Task: estimate the rev-vdW-DF2 result for an ordered monolayer of the carboxylic acid C7HF5O2 (R-COOH → RCOO* + ½ H2, R = pentafluorophenyl) on pristine TiN(100) (3.74 molecules per square nanometre, with 2 in the computational cell).
Answer: mean number of bonds to the surface 2 per molecule and mean bond length from the molecule's O to the surface's Ti 2.08 Å

Q: What does ωB97M-V//ωB97X-D3(BJ) give for the vapor-phase conversion of HfCl4 to Hf(CH3N(CH3)NH)Cl3 by protonolysis with (CH3)2NNH2 (byproduct HCl) (remark: this method missed its lab check on activation energies; the saddle lies below the separated products)?
A: The activation enthalpy at 298 K (from separated reactants, singlet path) is 7.7 kJ/mol.

Task: estimate the r2SCAN meta-GGA result for W (tungsten) [Pm-3n] (A15 crystal, stretched in the [111] direction, cell otherwise free to relax).
Answer: distance between the W-W neighbours that the load stretches most (at 0% tensile strain) 2.823 Å, distance between the W-W neighbours that the load stretches most (at 1% tensile strain) 2.837 Å, distance between the W-W neighbours that the load stretches most (at 2.5% tensile strain) 2.859 Å, distance between the W-W neighbours that the load stretches most (at 5% tensile strain) 2.895 Å, distance between the W-W neighbours that the load stretches most (at 7.5% tensile strain) 2.932 Å and distance between the W-W neighbours that the load stretches most (at 10% tensile strain) 2.967 Å

Q: What does harmonic transition-state theory on RPBE//rev-vdW-DF2 give for the formation of SiHCl* and H* from adsorbed SiH2Cl on (010)-oriented ScSi with Sc/Si surface termination (Miller indices for c < a < b) (remark: a pose with a barely broken bond is lower; the barrier may be far too high, as the top wasn't joined to the reactant; no saddle, as the path falls straight to the products)?
A: The log10 of the backward rate constant in s⁻¹ (300 °C, per site at unit coverages) is 5.9.

Task: estimate the r²SCAN+rVV10 result for a surface Rh atom (bonded to 9 Rh, and to C of the adsorbate; 0.2 Å above the adsorbate-free surface's top heavy atom; one of 3 alike) beside intact adsorbed Co(CO)3(NO) on clean (111) surface of rhodium (adsorbate coverage of 1.01 per nm²) (remark: at best metastable, as a reacted form is lower).
Answer: shortest bond length Rh-Rh 2.67 Å, longest bond length Rh-Rh 2.79 Å and bond length Rh-C (to the adsorbate) 1.90 Å

Q: What does HSE06 hybrid DFT give for a Ga vacancy near the interface of HfO2 on GaN(0001) (0.9 Å into the GaN from interface 1, the Ga face, (0001), of GaN against HfO2, at a site bonded to 3 N + 1 O) (remark: one site in one model; a metastable level; the defect moves or rebonds away from this site; includes a wider rearrangement of the stack; not converged with the cell's size; this method missed its lab check; includes rebonding)?
A: The vertical level above valence band of GaN (charge +1 to 0) is 4.18 eV, the relaxation energy after the vertical transition (charge +1 to 0) is 1.58 eV, the vertical level above valence band of GaN (charge 0 to +1) is 1.19 eV, the relaxation energy after the vertical transition (charge 0 to +1) is 1.41 eV and the mass-weighted displacement ΔQ between the charge states (+1/0) is 12.4 amu^½ Å.

Task: estimate the r2SCAN meta-GGA result for an extra La atom in amorphous Ni50Zr50 (relaxed from the largest voids, mean over sites) (remark: this method missed its lab check; a learned potential made the glass; some hops end in hardly any well; other atoms move most in some hops; single hops understate the barrier to diffusion).
Answer: barrier of the easiest single hop 1.42 eV

Task: estimate the r2SCAN meta-GGA result for an O atom (bonded to 2 In and 2 Zn; 3.60 Å from the defect) at an O vacancy (charge +2; the missing O was bonded to 1 In and 3 Zn; nearest metals Zn at 2.4 Å, Zn at 2.5 Å, Zn at 2.7 Å, Zn at 3.1 Å and In at 3.1 Å) in amorphous In-Zn mixed oxide with a molar In-to-Zn ratio of 1:5 (remark: not checked against measurements; a learned potential made the glass; includes a lasting rearrangement of the glass; without the cell's charged background, about 0.2 eV higher per unit of positive charge; with the core hole its sign may differ).
Answer: initial-state O 1s binding-energy shift (relative to its element's mean in the defect-free film) 0.33 eV and initial-state O 1s binding-energy shift (relative to the same atom without the defect) 0.21 eV

Task: estimate the HSE06 ΔSCF on r²SCAN+rVV10 geometries result for a C atom (in C9H24HfN3; bonded to 3 H and C; one of 3 alike) of the adsorbed product of the step O-H* + Hf(NEtMe)4 → O-Hf(NEtMe)3* + HNEtMe on chlorinated alpha-Al2O3 (0001) with 5.1 terminal Cl per nm² plus 5.1 bridging OH per nm² (adsorbate coverage of 0.73 per nm²) (remark: its lab check passed, but had no case like this; the product may have lower forms).
Answer: core-level C 1s binding energy (from the vacuum level of the adsorbate-free surface, calibrated to one measured line) 291.27 eV

Q: What does ωB97M-V/C-PCM//B3LYP-D4 give for the Ge-Si hydrolysis step in acidic wet etching of SiGe (modeled by the GeH2(OH)-SiH3 cluster) with aqueous H3O⁺ (3 added explicit waters, c(etchant) = 1 mol/L, associative path instead of the lowest path located) (remark: this method missed its lab check; rough, as a constrained structure stands in for a saddle; probably too high, as the hydronium must stay beside the bond; ωB97M-V's barriers for Ge and SiGe are far above those from measured etch rates)?
A: The Gibbs energy barrier at 25 °C (largest rise from the reactants or any minimum reached first) is 217.2 kJ/mol.

Task: estimate the DD-PBE0 on HSE06 geometries result for the Sr_Hf–Ta_Hf complex in monoclinic hafnium oxide [P21/c] (charge -2, spin 1/2, about C1 symmetry, nucleus: Ta with 7 O at 1.94 to 2.29 Å, part of the defect and with the most spin) (remark: transition-metal guests' couplings missed their lab check; the orbital term is left out, and may be large; the isotropic part lacks core polarization).
Answer: axial ¹⁸¹Ta hyperfine coupling b (A∥ = a + 2b) -71.5 MHz

Q: What does HSE06 on r²SCAN geometries give for an In atom (bonded to 4 O; to 5 O without the defect; 2.55 Å from the defect) at an O vacancy holding one H (charge +1; as H on metal; the missing O was bonded to 3 In and 1 Ga; nearest metals In at 2.0 Å, In at 2.1 Å, Ga at 2.4 Å, In at 2.6 Å and In at 3.8 Å) in amorphous In-Ga mixed oxide with a molar In-to-Ga ratio of 1:1 (remark: such values missed their lab check, which had only other elements; a learned potential made the glass)?
A: The quadrupole coupling C_Q of ¹¹⁵In is 250 MHz.